{"compound": "Mo(111) with adsorbed CH₂", "method": "rev-vdW-DF2", "total net Bader charge summed over the adsorbate atoms [e]": -0.80, "work-function difference between the surface with and without the adsorbate, one adsorbate per 1.2 nm² [eV]": -0.04, "wavenumber of the stiffest harmonic adsorbate mode [cm^-1]": 2933}
{"compound": "CH₃CH₂OH* on Ru(0001) with C5H5 preadsorbed at 1.9 nm⁻²", "system": "1.59 nm² of surface per periodic cell", "method": "rev-vdW-DF2", "total net Bader charge summed over the adsorbate atoms [e]": -0.04, "work function change upon adsorption, ΔΦ [eV]": -0.25, "wavenumber of the stiffest harmonic adsorbate mode [cm^-1]": 3279}
{"compound": "C2H2 adsorbed on Rh(111) precovered with 15.9 Si per nm²", "system": "1.01 nm² cell", "method": "rev-vdW-DF2", "total net Bader charge summed over the adsorbate atoms [e]": -1.64, "work function change upon adsorption, ΔΦ [eV]": -0.45, "wavenumber of the stiffest harmonic adsorbate mode [cm^-1]": 3079}